free-standing (100) slab of tetragonal (P42/nmc) Hf₀.₅Zr₀.₅O₂ with 5 cation layers, indices defined for lattice constants 3.6, 3.6, 5.2 Å, hafnium and zirconium occupying alternate planes, nothing adsorbed by one-shot HSE06 on r²SCAN+rVV10 orbitals and geometries (remark: not checked against measurements; it may have no barrier to the lower form; only metastable) → surface formation energy (mean of both faces) 1.6 J/m2, relative energy with the bulk monoclinic (P21/c) phase set to zero 845.3 meV per cation